Computed values

Ga1 In1 O4 Zn1 (No. 10), Zn antisite on the In site (Zn_In), Ga and Zn ordered in rows, charge +1, spin 1, on the In site with 6 O at a mean 2.19 Å, about Cs symmetry, nucleus: In with 6 O at 2.15 to 2.24 Å, 2.24 Å from the atom with the most spin, mean of 2 alike by r²SCAN on HSE06 geometries => quadrupole coupling eQVzz/h of ¹¹⁵In 141 MHz, net spin on the atom (in its Voronoi cell) -0.003 electrons
bixbyite In2O3, N–N defect pair (N_O–N_O), charge +3, spin 1/2, about C1 symmetry, nucleus: In with 5 O at 2.08 to 2.17 Å, 2.75 Å from the atom with the most spin by PBEsol on HSE06 geometries => quadrupole coupling eQVzz/h of ¹¹⁵In 218 MHz, net spin on the atom (in its Voronoi cell) 0.009 electrons